Relaxed structures from a DFT study of Sn on Si's site next to Te on Si's site in Si (Fd-3m)

They can include metastable forms, forms that only their symmetry keeps from distorting, and reference structures, such as a clean host or a free molecule. Many lattices were held, and may come from another functional. Learned potentials proposed many of the starting structures, and made any amorphous part.

A supercell with the defect (511 Si and 1 Sn atoms), relaxed in r2SCAN:
512
Lattice="21.7769 0 0 0 0 21.777 0 -21.777 0" pbc="T T T"
Si 0.681 -21.097 0.681
Si 6.124 -21.097 0.68
Si 11.569 -21.096 0.68
Si 17.013 -21.096 0.681
Si 3.403 -18.374 0.681
Si 8.847 -18.374 0.68
Si 14.291 -18.374 0.68
Si 19.735 -18.374 0.68
Si 0.68 -15.652 0.681
Si 6.125 -15.652 0.681
Si 11.569 -15.652 0.68
Si 17.013 -15.652 0.681
Si 3.403 -12.93 0.681
Si 8.847 -12.93 0.681
Si 14.292 -12.929 0.68
Si 19.735 -12.93 0.681
Si 0.68 -10.208 0.681
Si 6.125 -10.208 0.681
Si 11.569 -10.208 0.681
Si 17.013 -10.209 0.68
Si 3.403 -7.486 0.681
Si 8.847 -7.486 0.681
Si 14.291 -7.486 0.681
Si 19.735 -7.486 0.68
Si 0.681 -4.764 0.68
Si 6.125 -4.764 0.681
Si 11.569 -4.764 0.68
Si 17.013 -4.764 0.68
Si 3.404 -2.041 0.68
Si 8.847 -2.042 0.681
Si 14.291 -2.042 0.68
Si 19.735 -2.042 0.68
Si 4.764 -19.735 2.041
Si 10.207 -19.735 2.041
Si 15.652 -19.735 2.041
Si 21.096 -19.735 2.041
Si 2.042 -17.013 2.042
Si 7.486 -17.013 2.041
Si 12.93 -17.013 2.041
Si 18.375 -17.013 2.041
Si 4.764 -14.291 2.042
Si 10.208 -14.291 2.041
Si 15.652 -14.289 2.039
Si 21.096 -14.291 2.042
Si 2.042 -11.569 2.042
Si 7.486 -11.569 2.042
Si 12.93 -11.569 2.041
Si 18.374 -11.569 2.041
Si 4.764 -8.847 2.042
Si 10.208 -8.847 2.041
Si 15.652 -8.849 2.039
Si 21.096 -8.847 2.041
Si 2.042 -6.125 2.041
Si 7.486 -6.125 2.041
Si 12.93 -6.125 2.041
Si 18.374 -6.125 2.041
Si 4.764 -3.402 2.041
Si 10.208 -3.403 2.041
Si 15.652 -3.403 2.041
Si 21.097 -3.403 2.041
Si 2.044 -0.681 2.039
Si 7.483 -0.68 2.039
Si 12.93 -0.681 2.041
Si 18.375 -0.68 2.041
Si 3.403 -21.097 3.402
Si 8.841 -21.096 3.397
Si 14.29 -21.096 3.401
Si 19.736 -21.097 3.402
Si 0.68 -18.374 3.403
Si 6.124 -18.374 3.402
Si 11.568 -18.374 3.401
Si 17.013 -18.374 3.402
Si 3.402 -15.652 3.403
Si 8.846 -15.652 3.402
Si 19.735 -15.652 3.403
Si 14.29 -15.647 3.397
Si 0.68 -12.93 3.403
Si 6.125 -12.93 3.403
Si 11.569 -12.93 3.403
Si 17.013 -12.93 3.402
Si 3.403 -10.208 3.403
Si 8.847 -10.208 3.403
Si 14.291 -10.208 3.402
Si 19.736 -10.209 3.402
Si 0.681 -7.486 3.402
Si 6.125 -7.486 3.403
Si 11.569 -7.486 3.403
Si 17.014 -7.492 3.397
Si 3.403 -4.764 3.403
Si 8.847 -4.764 3.403
Si 14.291 -4.765 3.402
Si 19.736 -4.765 3.401
Si 0.686 -2.042 3.397
Si 6.125 -2.042 3.402
Si 11.568 -2.042 3.402
Si 17.014 -2.043 3.401
Si 2.042 -19.735 4.764
Si 7.485 -19.735 4.763
Si 12.929 -19.734 4.76
Si 18.374 -19.735 4.763
Si 4.764 -17.013 4.763
Si 10.208 -17.013 4.763
Si 15.652 -17.002 4.753
Si 21.096 -17.013 4.764
Si 2.042 -14.291 4.764
Si 7.486 -14.291 4.764
Si 12.93 -14.29 4.763
Si 18.375 -14.291 4.764
Si 4.764 -11.569 4.764
Si 10.208 -11.569 4.763
Si 15.652 -11.569 4.764
Si 21.097 -11.569 4.763
Si 2.042 -8.847 4.764
Si 7.486 -8.847 4.763
Si 12.929 -8.847 4.763
Si 18.375 -8.848 4.763
Si 4.764 -6.125 4.763
Si 10.208 -6.125 4.764
Si 15.652 -6.136 4.752
Si 21.097 -6.125 4.763
Si 2.042 -3.403 4.763
Si 7.486 -3.403 4.763
Si 12.93 -3.403 4.763
Si 18.376 -3.404 4.76
Si 4.764 -0.681 4.764
Si 10.197 -0.681 4.752
Si 15.652 -0.681 4.76
Si 21.108 -0.68 4.753
Si 0.681 -21.097 6.124
Si 6.124 -21.096 6.125
Si 11.549 -21.096 6.105
Si 17.011 -21.098 6.122
Si 3.403 -18.374 6.125
Si 8.845 -18.374 6.124
Si 14.29 -18.355 6.106
Si 19.735 -18.375 6.125
Si 0.68 -15.652 6.125
Si 6.124 -15.652 6.125
Si 11.568 -15.651 6.124
Si 17.013 -15.651 6.124
Si 3.403 -12.93 6.125
Si 8.847 -12.93 6.125
Si 14.291 -12.93 6.125
Si 19.735 -12.93 6.125
Si 0.681 -10.209 6.125
Si 6.125 -10.208 6.125
Si 11.569 -10.208 6.125
Si 17.013 -10.208 6.125
Si 3.403 -7.486 6.125
Si 8.847 -7.486 6.125
Si 14.291 -7.487 6.124
Si 19.736 -7.488 6.124
Si 0.682 -4.765 6.124
Si 6.124 -4.764 6.125
Si 11.569 -4.763 6.125
Si 17.014 -4.784 6.105
Si 3.403 -2.042 6.125
Si 8.846 -2.042 6.124
Si 14.293 -2.04 6.122
Si 19.755 -2.043 6.105
Si 4.764 -19.735 7.486
Si 10.204 -19.734 7.484
Si 15.652 -19.706 7.456
Si 21.097 -19.735 7.486
Si 2.042 -17.013 7.485
Si 7.485 -17.012 7.485
Si 12.929 -17.01 7.484
Si 18.374 -17.013 7.486
Si 4.764 -14.291 7.486
Si 10.207 -14.29 7.486
Si 15.652 -14.291 7.486
Si 21.096 -14.291 7.485
Si 2.042 -11.569 7.486
Si 7.486 -11.569 7.486
Si 12.93 -11.569 7.486
Si 18.374 -11.569 7.486
Si 4.764 -8.847 7.486
Si 10.208 -8.847 7.485
Si 15.652 -8.847 7.485
Si 21.097 -8.848 7.485
Si 2.042 -6.125 7.486
Si 7.485 -6.125 7.485
Si 12.93 -6.125 7.486
Si 18.376 -6.128 7.484
Si 4.764 -3.403 7.486
Si 10.208 -3.403 7.486
Si 15.653 -3.433 7.456
Si 21.1 -3.404 7.484
Si 2.042 -0.68 7.486
Si 7.485 -0.681 7.485
Si 12.9 -0.679 7.456
Si 18.404 -0.681 7.456
Si 14.192 -20.997 8.748
Si 17.112 -2.141 8.748
Si 3.403 -21.096 8.847
Si 8.845 -21.096 8.846
Si 19.738 -21.098 8.849
Si 0.681 -18.373 8.847
Si 6.124 -18.374 8.847
Si 11.549 -18.355 8.846
Si 17.011 -18.371 8.849
Si 3.403 -15.652 8.847
Si 14.29 -15.651 8.846
Si 19.736 -15.651 8.847
Si 8.841 -15.647 8.846
Si 0.681 -12.93 8.847
Si 6.124 -12.929 8.847
Si 11.569 -12.93 8.847
Si 17.013 -12.93 8.847
Si 3.404 -10.209 8.847
Si 8.847 -10.208 8.847
Si 14.291 -10.208 8.847
Si 19.736 -10.208 8.847
Si 0.686 -7.492 8.846
Si 6.125 -7.486 8.847
Si 11.568 -7.487 8.847
Si 17.014 -7.488 8.846
Si 3.403 -4.764 8.847
Si 8.846 -4.765 8.847
Si 14.293 -4.767 8.849
Si 19.755 -4.784 8.846
Si 0.682 -2.043 8.846
Si 6.125 -2.042 8.847
Si 11.566 -2.04 8.849
Si 2.042 -19.735 10.208
Si 7.485 -19.735 10.208
Si 12.9 -19.706 10.207
Si 18.404 -19.706 10.208
Si 4.764 -17.013 10.208
Si 10.197 -17.002 10.208
Si 15.652 -17.009 10.208
Si 21.108 -17.002 10.208
Si 2.044 -14.289 10.208
Si 7.483 -14.289 10.208
Si 12.93 -14.291 10.208
Si 18.375 -14.291 10.208
Si 4.764 -11.569 10.208
Si 10.208 -11.569 10.208
Si 15.652 -11.569 10.208
Si 21.097 -11.569 10.208
Si 2.044 -8.849 10.208
Si 7.484 -8.849 10.208
Si 12.93 -8.847 10.208
Si 18.375 -8.847 10.208
Si 4.764 -6.125 10.208
Si 10.197 -6.136 10.208
Si 15.652 -6.129 10.208
Si 21.108 -6.136 10.208
Si 2.042 -3.403 10.208
Si 7.485 -3.403 10.208
Si 12.9 -3.433 10.209
Si 18.404 -3.433 10.207
Si 4.764 -0.68 10.208
Si 10.204 -0.681 10.208
Sn 15.651 -0.681 10.209
Si 21.1 -0.681 10.208
Si 0.682 -21.096 11.57
Si 6.125 -21.096 11.569
Si 11.566 -21.098 11.567
Si 3.403 -18.374 11.569
Si 8.846 -18.373 11.569
Si 14.293 -18.372 11.568
Si 19.755 -18.355 11.57
Si 6.125 -15.652 11.569
Si 11.568 -15.651 11.569
Si 17.014 -15.651 11.57
Si 0.686 -15.647 11.57
Si 3.404 -12.929 11.569
Si 8.847 -12.93 11.569
Si 14.291 -12.93 11.569
Si 19.735 -12.93 11.569
Si 0.681 -10.208 11.569
Si 6.124 -10.209 11.569
Si 11.569 -10.208 11.569
Si 17.013 -10.208 11.569
Si 3.403 -7.486 11.569
Si 8.841 -7.492 11.57
Si 14.29 -7.488 11.57
Si 19.736 -7.487 11.569
Si 0.681 -4.765 11.569
Si 6.124 -4.764 11.569
Si 11.549 -4.784 11.57
Si 17.011 -4.767 11.567
Si 3.403 -2.042 11.569
Si 8.845 -2.043 11.57
Si 19.738 -2.04 11.568
Si 17.112 -20.997 11.668
Si 14.191 -2.142 11.669
Si 4.764 -19.735 12.93
Si 10.208 -19.735 12.93
Si 21.1 -19.734 12.931
Si 2.042 -17.013 12.93
Si 7.486 -17.013 12.931
Si 12.93 -17.013 12.93
Si 18.376 -17.01 12.931
Si 4.764 -14.291 12.93
Si 10.208 -14.291 12.93
Si 15.652 -14.291 12.93
Si 21.097 -14.29 12.93
Si 2.042 -11.569 12.93
Si 7.486 -11.569 12.93
Si 12.93 -11.569 12.93
Si 18.374 -11.569 12.93
Si 4.764 -8.847 12.93
Si 10.207 -8.848 12.93
Si 15.652 -8.847 12.931
Si 21.097 -8.847 12.931
Si 2.042 -6.125 12.931
Si 7.485 -6.125 12.93
Si 12.929 -6.128 12.931
Si 18.374 -6.125 12.93
Si 4.764 -3.403 12.93
Si 10.205 -3.404 12.931
Si 21.097 -3.403 12.93
Si 2.042 -0.681 12.93
Si 7.485 -0.68 12.93
Si 15.653 -19.705 12.96
Si 15.651 -3.433 12.96
Si 12.9 -0.681 12.96
Si 18.404 -0.679 12.96
Si 3.403 -21.096 14.291
Si 8.846 -21.097 14.292
Si 14.293 -21.098 14.294
Si 19.755 -21.096 14.311
Si 0.682 -18.374 14.292
Si 6.124 -18.374 14.291
Si 11.569 -18.375 14.291
Si 17.014 -18.355 14.311
Si 3.403 -15.652 14.291
Si 8.847 -15.652 14.291
Si 14.291 -15.651 14.292
Si 19.736 -15.651 14.292
Si 0.681 -12.93 14.291
Si 6.125 -12.93 14.291
Si 11.569 -12.93 14.291
Si 17.013 -12.93 14.291
Si 3.403 -10.208 14.291
Si 8.847 -10.209 14.291
Si 14.291 -10.208 14.291
Si 19.736 -10.208 14.291
Si 0.681 -7.486 14.291
Si 6.124 -7.486 14.291
Si 11.568 -7.488 14.292
Si 17.013 -7.487 14.292
Si 3.403 -4.764 14.291
Si 8.845 -4.765 14.292
Si 14.29 -4.784 14.311
Si 19.735 -4.763 14.291
Si 0.681 -2.042 14.292
Si 6.124 -2.042 14.291
Si 11.549 -2.043 14.311
Si 17.011 -2.04 14.294
Si 2.042 -19.735 15.653
Si 7.485 -19.735 15.652
Si 12.93 -19.735 15.652
Si 18.376 -19.734 15.656
Si 4.764 -17.013 15.652
Si 10.208 -17.013 15.652
Si 15.652 -17.002 15.663
Si 21.097 -17.013 15.653
Si 2.042 -14.291 15.652
Si 7.486 -14.291 15.652
Si 12.93 -14.291 15.652
Si 18.374 -14.29 15.653
Si 4.764 -11.569 15.652
Si 10.208 -11.569 15.652
Si 15.652 -11.569 15.652
Si 21.097 -11.569 15.652
Si 2.042 -8.847 15.652
Si 7.486 -8.847 15.652
Si 12.93 -8.848 15.653
Si 18.375 -8.847 15.652
Si 4.764 -6.125 15.652
Si 10.208 -6.125 15.652
Si 15.652 -6.136 15.664
Si 21.096 -6.125 15.652
Si 2.042 -3.403 15.652
Si 7.485 -3.403 15.653
Si 12.929 -3.404 15.656
Si 18.374 -3.403 15.652
Si 4.764 -0.68 15.652
Si 10.197 -0.68 15.664
Si 15.652 -0.681 15.656
Si 21.108 -0.681 15.663
Si 0.686 -21.096 17.019
Si 6.125 -21.097 17.014
Si 11.568 -21.097 17.014
Si 17.014 -21.096 17.015
Si 3.403 -18.374 17.013
Si 8.847 -18.374 17.013
Si 14.291 -18.373 17.014
Si 19.736 -18.374 17.015
Si 0.681 -15.652 17.014
Si 6.125 -15.652 17.013
Si 11.569 -15.652 17.013
Si 17.014 -15.647 17.019
Si 3.403 -12.93 17.013
Si 8.847 -12.93 17.013
Si 14.291 -12.93 17.014
Si 19.735 -12.93 17.013
Si 0.681 -10.208 17.013
Si 6.125 -10.208 17.013
Si 11.569 -10.209 17.014
Si 17.013 -10.208 17.014
Si 3.403 -7.486 17.013
Si 8.846 -7.486 17.014
Si 14.29 -7.492 17.019
Si 19.736 -7.486 17.013
Si 0.681 -4.764 17.013
Si 6.124 -4.764 17.014
Si 11.568 -4.765 17.015
Si 17.013 -4.765 17.014
Si 3.403 -2.042 17.014
Si 8.841 -2.042 17.019
Si 14.29 -2.043 17.015
Si 19.736 -2.042 17.014
Si 4.764 -19.735 18.374
Si 10.208 -19.735 18.375
Si 15.652 -19.735 18.375
Si 21.097 -19.735 18.375
Si 2.042 -17.013 18.374
Si 7.486 -17.013 18.374
Si 12.929 -17.013 18.375
Si 18.375 -17.012 18.375
Si 4.764 -14.291 18.374
Si 10.208 -14.291 18.374
Si 15.652 -14.289 18.377
Si 21.096 -14.291 18.374
Si 2.042 -11.569 18.374
Si 7.486 -11.569 18.374
Si 12.93 -11.569 18.374
Si 18.374 -11.569 18.374
Si 4.764 -8.847 18.374
Si 10.208 -8.847 18.374
Si 15.652 -8.849 18.377
Si 21.097 -8.847 18.374
Si 2.042 -6.125 18.374
Si 7.486 -6.125 18.374
Si 12.93 -6.125 18.375
Si 18.375 -6.125 18.375
Si 4.764 -3.402 18.374
Si 10.207 -3.403 18.375
Si 15.652 -3.403 18.375
Si 21.097 -3.403 18.375
Si 2.044 -0.68 18.377
Si 7.484 -0.681 18.377
Si 12.93 -0.68 18.375
Si 18.375 -0.681 18.375
Si 3.404 -21.097 19.736
Si 8.847 -21.097 19.735
Si 14.291 -21.096 19.735
Si 19.736 -21.096 19.736
Si 0.681 -18.374 19.736
Si 6.125 -18.374 19.735
Si 11.569 -18.374 19.736
Si 17.013 -18.374 19.736
Si 3.403 -15.652 19.735
Si 8.847 -15.652 19.735
Si 14.291 -15.652 19.735
Si 19.736 -15.652 19.736
Si 0.68 -12.93 19.735
Si 6.125 -12.93 19.735
Si 11.569 -12.93 19.735
Si 17.013 -12.929 19.736
Si 3.403 -10.208 19.735
Si 8.847 -10.208 19.735
Si 14.292 -10.209 19.736
Si 19.735 -10.208 19.735
Si 0.681 -7.486 19.735
Si 6.125 -7.486 19.735
Si 11.569 -7.486 19.736
Si 17.013 -7.486 19.735
Si 3.403 -4.764 19.735
Si 8.847 -4.764 19.736
Si 14.291 -4.764 19.736
Si 19.736 -4.764 19.736
Si 0.681 -2.042 19.735
Si 6.124 -2.041 19.736
Si 11.569 -2.042 19.736
Si 17.013 -2.042 19.735
Si 2.042 -19.735 21.096
Si 7.486 -19.735 21.096
Si 12.93 -19.735 21.096
Si 18.374 -19.735 21.096
Si 4.764 -17.013 21.096
Si 10.208 -17.013 21.096
Si 15.652 -17.013 21.096
Si 21.097 -17.013 21.096
Si 2.042 -14.291 21.096
Si 7.486 -14.291 21.096
Si 12.93 -14.291 21.096
Si 18.374 -14.291 21.096
Si 4.764 -11.569 21.096
Si 10.208 -11.569 21.096
Si 15.652 -11.569 21.096
Si 21.096 -11.569 21.096
Si 2.042 -8.847 21.096
Si 7.486 -8.847 21.096
Si 12.93 -8.847 21.096
Si 18.374 -8.847 21.096
Si 4.764 -6.125 21.096
Si 10.208 -6.125 21.096
Si 15.652 -6.125 21.096
Si 21.097 -6.125 21.096
Si 2.042 -3.402 21.096
Si 7.486 -3.402 21.096
Si 12.93 -3.403 21.096
Si 18.374 -3.403 21.096
Si 4.764 -0.681 21.096
Si 10.208 -0.68 21.096
Si 15.652 -0.68 21.096
Si 21.097 -0.68 21.096
